rev-vdW-DF2 run on Rh6 supported on trimethylsilylated α-cristobalite SiO₂(101) with OSiMe3 and OH surface densities of 2.4 and 2.4 nm⁻², respectively, without surface reaction (remark: the same calculation in r2SCAN+rVV10 missed its lab check; may include a change of the surface itself; an atom lies within the surface; the flat form isn't level) finished: energy of the heaped or upright form less the flat-lying form = -1.55 eV
r²SCAN + T-matrix and Boltzmann transport run on wurtzite BeO, hydrogen in an interstitial position, q = -1, n_def = 1 × 10²⁰ cm⁻³, no scattering by free carriers (remark: this method missed its lab check on dopants that give free carriers; the defect's scattering is probably a little low) finished: mean phonon-defect scattering rate at 3 THz (force-constant perturbation only) = 0.67 ns⁻¹, mean phonon-defect scattering rate at 4 THz (force-constant perturbation only) = 2.1 ns⁻¹, mean phonon-defect scattering rate at 6 THz (force-constant perturbation only) = 11 ns⁻¹, mean phonon-defect scattering rate at 8 THz (force-constant perturbation only) = 51 ns⁻¹, mean phonon-defect scattering rate at 12 THz (force-constant perturbation only) = 110 ns⁻¹, mean phonon-defect scattering rate at 16 THz (force-constant perturbation only) = 120 ns⁻¹